the reaction AlH(acac)* → Al(acac)* + H* on Mo(110) (acac: acetylacetonate) was studied in r2SCAN+rVV10//rev-vdW-DF2 (remark: the same calculation in rev-vdW-DF2 missed its lab check; no saddle, as the path falls straight to the products), where its activation energy along the proposed path, from the adsorbed reactant equals 0.10 eV.